DFT results

NaGaAs (C2/m, monoclinic) / GGA-PBEsol / density of electronic states g(E) within roughly 0.2 eV on either side of the Fermi level 0.101 states/eV per atom
MgAl2SnO6 (P-3m1, trigonal), at 4.5 GPa / PBEsol+D3 / cell volume per atom 11 Å³/atom
C6FI2N3O6 (C2, monoclinic), keeping the C6HI2N3O6 lattice / HSE06+D3(BJ) / calculated minimum direct band gap 2.789 eV
In7P2As4Sb (R3m, rhombohedral), at 6 GPa / GGA-PBEsol / calculated band-gap energy 0.0 eV
Ag2CdSiS2Se2 (C2, monoclinic), under biaxial strain of -0.8% in the (001) plane / r²SCAN / strong optical absorption onset E_onset at 10 μm⁻¹ 2.789 eV / reflectance (589 nm) 22.79 % / refractive index n (λ = 589 nm) 2.814 / Im(ñ) at 589 nm 0.174 / refractive index n (λ = 193 nm) 2.201 / Im(ñ) at 193 nm 1.514
Ni9GeSb2 (P4/mmm, tetragonal), uniaxial strain ∥ [001]: -3% / PET-OMat-S (machine-learned potential) / energy relative to the unstrained structure 5.102 meV atom⁻¹ / applied uniaxial stress (σ > 0 for tension) -4.300 GPa
Ru2As3P (Pm, monoclinic) / r²SCAN / enthalpy of formation -0.5 eV atom⁻¹
La3ZnN (P4/mmm, tetragonal) / GGA-PBEsol / density of electronic states g(E) within roughly 0.2 eV on either side of the Fermi level 0.861 states/eV per atom / polycrystalline shear modulus in the Voigt-Reuss-Hill approximation 32.44 GPa / Hill Young's modulus E_H 82.77 GPa / single-crystal elastic constant C11 99.63 GPa / single-crystal elastic constant C12 53.63 GPa / single-crystal elastic constant C13 36.03 GPa